First-principles data

Within PBEsol on HSE06 geometries, a vacant aluminum site in α-Al₂O₃ [R3̄c, #167] (charge -2, spin 1/2, about C1 symmetry, nucleus: Al with 6 O at 1.91 to 1.93 Å, part of the defect, 3.76 Å from the atom with the most spin) (remark: the isotropic part lacks core polarization) is found to have an isotropic component of the aluminum-27 hyperfine interaction of -0.77 MHz and a b(²⁷Al) = (A∥ − A_iso)/2 of 0.27 MHz.